DFT results

When InSb3Se3Te3 in R3m is calculated with optB88-vdW (remark: doubtful: it includes the strain energy of another functional's geometry), the formation energy is -0.2 eV/atom.